Crystal  Symmetry  System  Theory  Remark  Result
scandium cobalt aluminum germanide Sc$_2$CoAl$_4$Ge$_2$  I4/mmm, no. 139  -3.6% equibiaxial strain in (100)  r2SCAN+SOC  -  density of states within about 0.2 eV of the Fermi level 0.250 states/eV per atom
calcium cadmium nitride Ca$_6$Cd$_2$N  Fm$\bar{3}$m, no. 225  -  hybrid DFT (HSE06)  doubtful  density of states within about 0.2 eV of the Fermi level 0.580 states/eV per atom
niobium zirconium tungsten carbide NbZrW$_2$C$_4$  P2/m, no. 10  -  r2SCAN+SOC  -  density of states within about 0.2 eV of the Fermi level 0.338 states/eV per atom
W2CrMn3  R-3m  -  DFT-PBEsol  -  density of states within about 0.2 eV of the Fermi level 1.397 states/eV per atom; spin polarisation near the Fermi level -3.75 %; largest spin moment on one atom 0.154 μB
intermetallic Sc$_5$Co  C2/m, no. 12  biaxially strained by +1% in the (001) plane, cell otherwise fixed  DFT (r2SCAN)  -  density of states within about 0.2 eV of the Fermi level 1.216 states/eV per atom; energy relative to the unstrained cell 1.936 meV/atom; mean in-plane stress, positive in tension 1.614 GPa
Hf$_2$VS$_2$Se$_4$  Cm, no. 8  -  r2SCAN+SOC  -  density of states within about 0.2 eV of the Fermi level 0.361 states/eV per atom; largest spin moment on one atom 1.433 μB; largest orbital moment on one atom, in size 0.021 μB
niobium vanadium silicide Nb$_2$VSi$_2$  P4/mbm, no. 127  -  SCAN+rVV10  -  density of states within about 0.2 eV of the Fermi level 0.652 states/eV per atom
intermetallic MnMo$_5$  Cmmm, no. 65  -  WC  not the ground state  density of states within about 0.2 eV of the Fermi level 0.987 states/eV per atom; spin polarisation near the Fermi level 36.97 %; largest spin moment on one atom 2.025 μB
U$_2$O$_2$Te  I4/mmm, no. 139  -  DFT-PBEsol  doubtful  density of states within about 0.2 eV of the Fermi level 1.729 states/eV per atom; spin polarisation near the Fermi level 94.90 %
vanadium molybdenum nitride VMo$_5$N$_3$  P3m1, no. 156  -  HSE12s  -  density of states within about 0.2 eV of the Fermi level 0.405 states/eV per atom
C15 HfNi2  Fd-3m  -  DFT (LDA)  -  density of states within about 0.2 eV of the Fermi level 0.674 states/eV per atom
BiTe  Fm-3m  -1.5% biaxial strain in the (001) plane  r2SCAN+D3(BJ)  -  density of states within about 0.2 eV of the Fermi level 0.724 states/eV per atom; mean Fermi velocity 12.31 10⁵ m/s; energy relative to the unstrained cell 6.427 meV/atom; mean in-plane stress, positive in tension -2.143 GPa
platinum indium germanide Pt$_5$InGe  P4/mmm, no. 123  -0.75% equibiaxial strain in (001)  r2SCAN+SOC  -  density of states within about 0.2 eV of the Fermi level 0.426 states/eV per atom
CsCl-type TiRu  -  ε_[111] = -1.5%, uniaxial  DFT (r2SCAN)  -  density of states within about 0.2 eV of the Fermi level 0.223 states/eV per atom; mean Fermi velocity 7.486 10⁵ m/s; energy relative to the unstrained cell 2.856 meV/atom; uniaxial stress, positive in tension -3.835 GPa
intermetallic Sr$_5$Ag  P4/mmm, no. 123  -  HISS  -  density of states within about 0.2 eV of the Fermi level 0.964 states/eV per atom
HfMo2Sn  P21/m  on the lattice of HfNb2Sn  DFT-PBEsol  -  density of states within about 0.2 eV of the Fermi level 0.691 states/eV per atom
intermetallic MnRh$_2$In  P4/mmm, no. 123  +1% equibiaxial strain in (001)  hybrid DFT (HSE06)  -  density of states within about 0.2 eV of the Fermi level 0.198 states/eV per atom; spin polarisation near the Fermi level -15.24 %; largest spin moment on one atom 4.329 μB; energy relative to the unstrained cell 2.528 meV/atom; mean in-plane stress, positive in tension 2.572 GPa
strontium zirconium antimonide SrZrSb  I4/mmm, no. 139  +1.2% equibiaxial strain in (001)  DFT-PBEsol  -  density of states within about 0.2 eV of the Fermi level 0.985 states/eV per atom; energy relative to the unstrained cell 2.608 meV/atom; mean in-plane stress, positive in tension 1.159 GPa
AsSeO  I4/mmm, no. 139  -  mBEEF  -  density of states within about 0.2 eV of the Fermi level 0.062 states/eV per atom
Mn4GaTl  Cmmm  -  SCAN  -  density of states within about 0.2 eV of the Fermi level 0.978 states/eV per atom
intermetallic Ni$_3$AgIn$_4$  Im$\bar{3}$m, no. 229  -  DFT-PBEsol  -  density of states within about 0.2 eV of the Fermi level 0.377 states/eV per atom
KRuF$_2$Cl$_2$  P4/mmm, no. 123  -  DFT (LDA)  -  density of states within about 0.2 eV of the Fermi level 0.603 states/eV per atom; spin polarisation near the Fermi level -53.24 %; largest spin moment on one atom 0.804 μB
RbSbV2O6  I-42m  -  rSCAN  -  density of states within about 0.2 eV of the Fermi level 0.356 states/eV per atom; spin polarisation near the Fermi level 100 %; largest spin moment on one atom 1.098 μB
intermetallic TiCo$_2$Al$_2$  R3m, no. 160  ε_[0001] = -2%, uniaxial  MS0  -  density of states within about 0.2 eV of the Fermi level 0.771 states/eV per atom; spin polarisation near the Fermi level -12.45 %; largest spin moment on one atom 1.430 μB